Q: What does r2SCAN give for Ta3WB3 (R3m) (+2.25% uniaxial strain along [0001], other dimensions held)?
A: The mean distance to the nearest neighbour is 2.246 Å, the shortest distance from Ta to its first shell of neighbours is 2.243 Å and the longest distance from Ta to its first shell of neighbours is 2.306 Å.

Q: What does r2SCAN give for HgZn₂SeTe₂ (P3m1) (on the lattice of PbZn2SeTe2)?
A: The mean distance to the nearest neighbour is 2.698 Å and the mean distance from the Hg site to its 4 nearest neighbours is 2.852 Å.

Q: What does r2SCAN give for CaTi₂O₄ (Cmcm) (+4.5% shear strain between [100] and [001])?
A: The mean distance to the nearest neighbour is 2.044 Å, the shortest distance from O to its first shell of neighbours is 1.967 Å and the longest distance from O to its first shell of neighbours is 2.436 Å.

Q: What does r2SCAN give for ZrPdAuIn (F-43m) (+2% biaxial strain in the (111) plane, other dimensions held)?
A: The mean distance to the nearest neighbour is 2.887 Å, the shortest distance from Zr to its first shell of neighbours is 2.887 Å and the longest distance from Zr to its first shell of neighbours is 2.944 Å.

Task: estimate the r2SCAN result for TiV₂Mn (Fm3̄m) (on the lattice of TiV2Mo) (remark: doubtful).
Answer: mean distance to the nearest neighbour 2.667 Å and mean distance from the Mn site to its 8 nearest neighbours 2.667 Å

Task: estimate the PBEsol result for NiAl2 (Fm-3m) (on the lattice of PdAl2).
Answer: mean distance to the nearest neighbour 2.552 Å and mean distance from the Ni site to its 8 nearest neighbours 2.552 Å

Q: What does PBEsol give for Co₄Ni₃Ga (I4/mmm) (+1% biaxial strain in the (001) plane, other dimensions held)?
A: The mean distance to the nearest neighbour is 2.451 Å, the shortest distance from Co to its first shell of neighbours is 2.446 Å and the longest distance from Co to its first shell of neighbours is 2.540 Å.

Task: estimate the r2SCAN result for rock-salt TaC (Fm-3m) (-3.6% biaxial strain in the (111) plane, other dimensions held).
Answer: mean distance to the nearest neighbour 2.178 Å, shortest distance from Ta to its first shell of neighbours 2.178 Å and longest distance from Ta to its first shell of neighbours 2.178 Å

Task: estimate the r2SCAN result for a sheet of HfSSe (on the lattice of TaSSe).
Answer: mean distance to the nearest neighbour 2.547 Å, height between the outermost atoms 3.307 Å and mean distance from the Hf site to its 6 nearest neighbours 2.570 Å

Task: estimate the r2SCAN result for MnP-type IrSi (Pnma) (+1.5% biaxial strain in the (001) plane, other dimensions held).
Answer: mean distance to the nearest neighbour 2.418 Å, shortest distance from Ir to its first shell of neighbours 2.418 Å and longest distance from Ir to its first shell of neighbours 2.597 Å

Q: What does r2SCAN give for Pb₂Si₇C (R3m) (on the lattice of Sn2Si7C)?
A: The mean distance to the nearest neighbour is 2.255 Å and the mean distance from the Pb site to its 4 nearest neighbours is 2.491 Å.

Q: What does PBEsol give for TiCo3 (Pm-3m) (on the lattice of ZrCo3)?
A: The mean distance to the nearest neighbour is 2.606 Å and the mean distance from the Ti site to its 12 nearest neighbours is 2.606 Å.

Task: estimate the r2SCAN result for Ag3CuSe2 (R32) (-1.5% biaxial strain in the (11-20) plane, other dimensions held).
Answer: mean distance to the nearest neighbour 2.496 Å, shortest distance from Se to its first shell of neighbours 2.285 Å and longest distance from Se to its first shell of neighbours 2.285 Å

Q: What does r2SCAN give for Ni₂AgRu₄ (Imm2) (on the lattice of Ni2AgCu4)?
A: The mean distance to the nearest neighbour is 2.515 Å and the mean distance from the Ru site to its 12 nearest neighbours is 2.564 Å.

Task: estimate the r2SCAN result for Rh₂Al₂Si (P3̄m1) (on the lattice of Co2Al2Si).
Answer: mean distance to the nearest neighbour 2.362 Å and mean distance from the Rh site to its 11 nearest neighbours 2.490 Å

Q: What does HSE06 give for ScAl₃BN₅ (Cm) (on the lattice of GaAl3BN5)?
A: The mean distance to the nearest neighbour is 1.761 Å and the mean distance from the Sc site to its 4 nearest neighbours is 2.031 Å.